Calculated properties

compound, case, method, remark, segregation energy at the preferred site with respect to the substitutional position in bulk Mo (negative = exothermic) [eV]
Ru at the bcc-Mo Σ17 (530)[001] symmetric tilt grain boundary, solute concentration at the boundary of 1 atom/0.87 nm², DFT (PBEsol), the same calculation in r2SCAN missed its lab check, -1.03